DFT results

Within r2SCAN meta-GGA, an O atom (bonded to 2 Ga and 2 Zn; 2.84 Å from the defect) at an O vacancy (charge 0; the missing O was bonded to 1 In, 1 Ga and 1 Zn; nearest metals In at 1.7 Å, Ga at 1.7 Å, Zn at 2.4 Å, Ga at 3.0 Å and Zn at 3.7 Å) in InGaZnO4 in a low-density amorphous state at 4.75 g/cm³ (remark: not checked against measurements; a learned potential made the glass; with the core hole its sign may differ) is found to have an initial-state O 1s binding-energy shift (relative to its element's mean in the defect-free film) of 0.22 eV and an initial-state O 1s binding-energy shift (relative to the same atom without the defect) of 0.15 eV.

Within r2SCAN meta-GGA, an O atom (bonded to 4 Zn; 2.89 Å from the defect) at an O vacancy (charge +2; the missing O was bonded to 2 In and 2 Zn; nearest metals In at 1.8 Å, Zn at 2.2 Å, Zn at 2.5 Å, In at 2.9 Å and Zn at 3.2 Å) in a-InZnO (In:Zn = 1:5) (remark: not checked against measurements; a learned potential made the glass; without the cell's charged background, about 0.2 eV higher per unit of positive charge; with the core hole its sign may differ) is found to have an initial-state O 1s binding-energy shift (relative to its element's mean in the defect-free film) of 0.35 eV and an initial-state O 1s binding-energy shift (relative to the same atom without the defect) of 0.25 eV.

Within r2SCAN meta-GGA, an O atom (bonded to 3 In and 1 Ga; 2.70 Å from the defect) at interstitial H (charge -1; as a hydroxyl; nearest metals Ga at 2.4 Å, Zn at 2.6 Å, In at 2.7 Å, Ga at 2.8 Å and In at 2.9 Å) in amorphous In-Ga-Zn oxide (In:Ga:Zn = 3:2:1) (remark: not checked against measurements; a learned potential made the glass; it may ionize in a larger cell; metals trap two of the electrons, and in HSE06 such forms are almost never as stable as charge +1; without the cell's charged background, about 0.2 eV higher per unit of positive charge; with the core hole its sign may differ) is found to have an initial-state O 1s binding-energy shift (relative to its element's mean in the defect-free film) of 0.12 eV and an initial-state O 1s binding-energy shift (relative to the same atom without the defect) of 0.27 eV.

Within r2SCAN meta-GGA, an O atom (bonded to 1 Ga and 2 Zn; 3.27 Å from the defect) at interstitial H (charge +1; as a hydroxyl; nearest metals Zn at 2.4 Å, Ga at 2.5 Å, Zn at 2.6 Å, Zn at 2.8 Å and Zn at 2.9 Å) in a-In–Ga–Zn–O with cation ratio In:Ga:Zn = 1:3:6 (remark: not checked against measurements; a learned potential made the glass; without the cell's charged background, about 0.2 eV higher per unit of positive charge; with the core hole its sign may differ) is found to have an initial-state O 1s binding-energy shift (relative to its element's mean in the defect-free film) of -0.14 eV and an initial-state O 1s binding-energy shift (relative to the same atom without the defect) of 0.19 eV.

Within r2SCAN meta-GGA, an O atom (bonded to 2 In, 1 Ga and 1 Zn; 3.26 Å from the defect) at an O vacancy (charge 0; the missing O was bonded to 2 In and 1 Ga; nearest metals Ga at 1.5 Å, In at 1.8 Å, Zn at 3.2 Å, In at 3.3 Å and Zn at 3.4 Å) in a-In–Ga–Zn–O with cation ratio In:Ga:Zn = 5:1:6 (remark: not checked against measurements; a learned potential made the glass; includes a lasting rearrangement of the glass; with the core hole its sign may differ) is found to have an initial-state O 1s binding-energy shift (relative to its element's mean in the defect-free film) of 0.15 eV and an initial-state O 1s binding-energy shift (relative to the same atom without the defect) of -0.40 eV.

An O atom (bonded to 4 Zn; 2.83 Å from the defect) at an O vacancy holding one H (charge -1; as H on metal; the missing O was bonded to 4 Zn; nearest metals Zn at 1.7 Å, Zn at 2.1 Å, Zn at 2.2 Å, Zn at 2.7 Å and Ga at 3.1 Å) in a-GaZnO (Ga:Zn = 1:5) was studied in r2SCAN meta-GGA (remark: not checked against measurements; a learned potential made the glass; it may ionize in a larger cell; metals trap two of the electrons, and in HSE06 such forms are almost never as stable as charge +1; without the cell's charged background, about 0.2 eV higher per unit of positive charge; with the core hole its sign may differ), where its initial-state O 1s binding-energy shift (relative to its element's mean in the defect-free film) equals 0.03 eV and its initial-state O 1s binding-energy shift (relative to the same atom without the defect) equals 0.06 eV.

An O atom (bonded to 3 In and 1 Zn; 3.00 Å from the defect) at interstitial H (charge -1; as H on metal; nearest metals In at 1.9 Å, In at 2.0 Å, In at 2.8 Å, In at 3.1 Å and In at 3.4 Å) in amorphous In-Ga-Zn oxide (In:Ga:Zn = 2:2:1) was studied in r2SCAN meta-GGA (remark: not checked against measurements; a learned potential made the glass; usually not the lowest form at this charge; without the cell's charged background, about 0.2 eV higher per unit of positive charge; with the core hole its sign may differ), where its initial-state O 1s binding-energy shift (relative to its element's mean in the defect-free film) equals -0.33 eV and its initial-state O 1s binding-energy shift (relative to the same atom without the defect) equals -0.11 eV.

Within r2SCAN meta-GGA, an O atom (bonded to 3 In and 1 Ga; 3.72 Å from the defect) at interstitial H (charge -1; as a hydroxyl; nearest metals Ga at 2.6 Å, In at 2.6 Å, In at 2.6 Å, In at 2.7 Å and In at 3.2 Å) in a-InGaO (In:Ga = 1:1) (remark: not checked against measurements; a learned potential made the glass; it may ionize in a larger cell; metals trap two of the electrons, and in HSE06 such forms are almost never as stable as charge +1; without the cell's charged background, about 0.2 eV higher per unit of positive charge; with the core hole its sign may differ) is found to have an initial-state O 1s binding-energy shift (relative to its element's mean in the defect-free film) of -0.06 eV and an initial-state O 1s binding-energy shift (relative to the same atom without the defect) of -0.18 eV.

Within r2SCAN meta-GGA, an O atom (bonded to 3 Ga; 3.62 Å from the defect) (the higher in shift of 2 such) at an O vacancy holding one H (charge -1; as H on metal; the missing O was bonded to 3 Ga; nearest metals Ga at 1.7 Å, Ga at 1.8 Å, Ga at 2.5 Å, Ga at 3.0 Å and Ga at 3.7 Å) in Ga2O3 with an amorphous structure (remark: not checked against measurements; a learned potential made the glass; metals trap two of the electrons, and in HSE06 such forms are almost never as stable as charge +1; without the cell's charged background, about 0.2 eV higher per unit of positive charge; with the core hole its sign may differ) is found to have an initial-state O 1s binding-energy shift (relative to its element's mean in the defect-free film) of -0.48 eV and an initial-state O 1s binding-energy shift (relative to the same atom without the defect) of 0.04 eV.

An O atom (bonded to 2 Ga and 2 Zn; 2.97 Å from the defect) at an O vacancy holding two H (charge 0; as two H on metals; the missing O was bonded to 1 In, 1 Ga and 2 Zn; nearest metals Zn at 1.7 Å, Ga at 1.9 Å, Zn at 2.3 Å, In at 2.4 Å and Zn at 3.5 Å) in amorphous In-Ga-Zn oxide (In:Ga:Zn = 1:3:2) was studied in r2SCAN meta-GGA (remark: not checked against measurements; a learned potential made the glass; with the core hole its sign may differ), where its initial-state O 1s binding-energy shift (relative to its element's mean in the defect-free film) equals 0.86 eV and its initial-state O 1s binding-energy shift (relative to the same atom without the defect) equals -0.08 eV.

An O atom (bonded to 1 Ga and 2 Zn; 3.64 Å from the defect) at an O vacancy (charge 0; the missing O was bonded to 1 In, 2 Ga and 1 Zn; nearest metals In at 1.4 Å, Ga at 1.8 Å, Zn at 2.5 Å, Ga at 2.5 Å and Ga at 3.5 Å) in a-In–Ga–Zn–O with cation ratio In:Ga:Zn = 1:2:1 was studied in r2SCAN meta-GGA (remark: not checked against measurements; a learned potential made the glass; with the core hole its sign may differ), where its initial-state O 1s binding-energy shift (relative to its element's mean in the defect-free film) equals 0.13 eV and its initial-state O 1s binding-energy shift (relative to the same atom without the defect) equals 0.25 eV.

An O atom (neighbours Zn at 2.05 Å (which has 6 O), In at 2.11 Å (5 O), In at 2.15 Å (5 O), In at 2.25 Å (6 O)) in a-In–Ga–Zn–O with cation ratio In:Ga:Zn = 4:1:1 (quenched sample no. 1, free of defects) was studied in r2SCAN meta-GGA (remark: not checked against measurements; a learned potential made the glass), where its initial-state O 1s binding-energy shift (relative to its element's mean in the defect-free film) equals -0.28 eV.

An O atom (bonded to 1 In and 2 Ga; 2.61 Å from the defect) at interstitial H (charge -1; as H on metal; nearest metals In at 1.8 Å, Ga at 1.8 Å, Zn at 2.8 Å, Ga at 3.0 Å and In at 3.1 Å) in a-In–Ga–Zn–O with cation ratio In:Ga:Zn = 2:3:1 was studied in r2SCAN meta-GGA (remark: not checked against measurements; a learned potential made the glass; usually not the lowest form at this charge; without the cell's charged background, about 0.2 eV higher per unit of positive charge; with the core hole its sign may differ), where its initial-state O 1s binding-energy shift (relative to its element's mean in the defect-free film) equals -0.61 eV and its initial-state O 1s binding-energy shift (relative to the same atom without the defect) equals -0.41 eV.

Within r2SCAN meta-GGA, an O atom (bonded to 2 In and 1 Ga; to 2 In, 1 Ga and 1 Zn without the defect; 2.94 Å from the defect) at an O vacancy (charge 0; the missing O was bonded to 3 In; nearest metals In at 1.7 Å, In at 1.8 Å, In at 2.2 Å, In at 3.2 Å and Ga at 3.6 Å) in a-In–Ga–Zn–O with cation ratio In:Ga:Zn = 3:1:1 (remark: not checked against measurements; a learned potential made the glass; with the core hole its sign may differ) is found to have an initial-state O 1s binding-energy shift (relative to its element's mean in the defect-free film) of 0.52 eV and an initial-state O 1s binding-energy shift (relative to the same atom without the defect) of 0.12 eV.

Within r2SCAN meta-GGA, an O atom (bonded to 2 In and 2 Zn; 2.58 Å from the defect) at an O vacancy holding two H (charge 0; as two H on metals; the missing O was bonded to 3 In; nearest metals In at 1.9 Å, In at 2.2 Å, In at 2.3 Å, Zn at 2.9 Å and Zn at 3.2 Å) in a-In–Ga–Zn–O with cation ratio In:Ga:Zn = 4:2:3 (remark: not checked against measurements; a learned potential made the glass; with the core hole its sign may differ) is found to have an initial-state O 1s binding-energy shift (relative to its element's mean in the defect-free film) of 0.01 eV and an initial-state O 1s binding-energy shift (relative to the same atom without the defect) of 0.09 eV.

Within r2SCAN meta-GGA, an O atom (neighbours Zn at 1.96 Å (which has 4 O), In at 2.08 Å (6 O), In at 2.17 Å (5 O), Zn at 2.31 Å (5 O); 2.68 Å from the defect) at an O vacancy (charge 0; the missing O was bonded to 2 In and 1 Zn; nearest metals In at 1.7 Å, Zn at 1.7 Å, In at 1.8 Å, Zn at 3.4 Å and Zn at 3.5 Å) in a-InZnO (In:Zn = 1:1) (remark: not checked against measurements; a learned potential made the glass; with the core hole its sign may differ) is found to have an initial-state O 1s binding-energy shift (relative to its element's mean in the defect-free film) of -0.17 eV and an initial-state O 1s binding-energy shift (relative to the same atom without the defect) of 0.23 eV.